DFT results

Compound & Space group & System & Functional & Atomic volume [Å³/atom] \\
\hline
Mo7RuN8 & P-3m1 & -1% biaxial strain in the (0001) plane & PET-OMAD-S (machine-learned potential) & 10 \\